Simulation summary

We ran r²SCAN+D3(BJ) on a Sn_Sb center in paraelectric SbSI [Pnma] (1 out of 8) and found that its total spin magnetic moment of the cell is 0.999 μ_B and its maximum atom-resolved spin moment is 0.228 μ_B.

When As substituting for Se (site 1 of 3) in HfZrSSe3 [P3m1] (1 in 12) is calculated with LDA (remark: doubtful), the total spin magnetic moment of the cell is 0.278 μ_B and the maximum atom-resolved spin moment is 0.087 μ_B.

We ran r²SCAN+D3(BJ) on an As_S center (12-fold site) in cotunnite-type ThS2 (1 out of 16) (remark: doubtful) and found that its total spin magnetic moment of the cell is 0.112 μ_B and its maximum atom-resolved spin moment is 0.040 μ_B.

We ran r²SCAN+rVV10 on an Au_Cu center in tolbachite (CuCl2) (doped with 25% gold) (remark: doubtful: the moment doesn't fit the electron count, so bands are partly filled on this k-mesh) and found that its total spin magnetic moment of the cell is 2.8 μ_B and its maximum atom-resolved spin moment is 0.527 μ_B.

When a Sn_P center (site 1 of 4) in Al7 As3 P4 [R3m] (doped with 8.33% tin) is calculated with r²SCAN+D3(BJ) (remark: doubtful: the moment doesn't fit the electron count, so bands are partly filled on this k-mesh), the total spin magnetic moment of the cell is 0.555 μ_B and the maximum atom-resolved spin moment is 0.115 μ_B.

When a N_O center (site 4 of 4) in Ba1 O6 Sr1 Ti2 [Cm] (doped with 16.7% nitrogen) is calculated with PBE, the total spin magnetic moment of the cell is 1 μ_B.

We ran PBEsol on a neutral V_Ti center in Co4 Nb1 Ti1 [F-43m] (24-atom host supercell) (remark: doubtful) and found that its total spin magnetic moment of the cell is 2.433 μ_B and its maximum atom-resolved spin moment is 0.418 μ_B.

When Sb substituting for Te (4-fold site) in B2Te5 [I4/m] (1 in 20) is calculated with PBEsol (remark: doubtful: the moment doesn't fit the electron count, so bands are partly filled on this k-mesh), the total spin magnetic moment of the cell is 0.820 μ_B and the maximum atom-resolved spin moment is 0.523 μ_B.

When a P_Te center (site 1 of 2) in Cd6 S3 Se1 Te2 [P3m1] (1 out of 6) is calculated with PBE (remark: doubtful), the total spin magnetic moment of the cell is 0.261 μ_B and the maximum atom-resolved spin moment is 0.038 μ_B.

We ran PBE on a C_N center (next to 3 Ge and 1 Si) in ordered Ge1.5Si1.5N4 [R-3m] (1 out of 16) (remark: doubtful) and found that its total spin magnetic moment of the cell is 0.119 μ_B and its maximum atom-resolved spin moment is 0.033 μ_B.

When Si substituting for B in MgB2SnO6 [R-3] (25% Si) is calculated with PBE (remark: doubtful), the total spin magnetic moment of the cell is 0.438 μ_B and the maximum atom-resolved spin moment is 0.170 μ_B.

We ran r2SCAN on a Hg_Al center in Al1 In1 Mg1 O4 [R3m] (1 out of 4) (remark: doubtful) and found that its total spin magnetic moment of the cell is 0.969 μ_B.